{"compound": "Pb2CdSSe2", "space_group": "Imm2", "method": "r2SCAN+SOC", "remark": "doubtful: it includes the strain energy of another functional's geometry", "ΔHf [eV per atom]": -0.58}
{"compound": "SnGe₂STe₂", "space_group": "P3m1", "method": "r²SCAN", "electron effective mass [m_e]": 0.23}
{"compound": "Ta₂Cu₂Si₂AsP", "space_group": "P4mm", "system": "on the lattice of Zr2Cu2Si2AsP", "method": "AM05", "mean density of states in a window of roughly ±0.2 eV centred on EF [states/eV per atom]": 0.409}
{"compound": "W3P2N", "space_group": "R32", "method": "HSE", "computed bandgap energy [eV]": 0.00}
{"compound": "Pb₂Fe₂OS₂F₂", "space_group": "I4/mmm", "system": "at 4 GPa", "method": "AM05", "total magnetic moment per atom [μB/atom]": 0.84}
{"compound": "Mg₂ScAg₃", "space_group": "P4/mmm", "method": "r2SCAN+D3(BJ)-ATM", "V/N [Å3/atom]": 18.4}
{"compound": "CdZn5S4Se2", "space_group": "P3m1", "method": "optB86b-vdW", "computed direct gap Eg,dir [eV]": 0.751}
{"compound": "Na₄Be₄AsP₃", "space_group": "Imm2", "method": "HSE12", "lowest Γ-point phonon frequency excluding acoustic modes (imaginary reported as negative) [1/cm]": 88.71}